## Mg4O3(OH)2 (space group P-3m1)
HSE06 results
calculated bandgap: 6.2 eV

## La4NiRh3 (space group Pmm2)
r2SCAN results
average volume per atom: 23 Å³ per atom